Compound & Symmetry & Functional & Result \\
\hline
Y3Rh2Sn4 & C2/m & DFT-r2SCAN & bulk resistivity times mean free path along the axis where the product is largest 43.7 ×10⁻¹⁶ Ω m² \\
Mg2Rh5Ge & Pbam & DFT-r2SCAN & hyperbolic window width 0.00 eV; mean ε2 over 800–2500 nm (interband only, no Drude term) 67 \\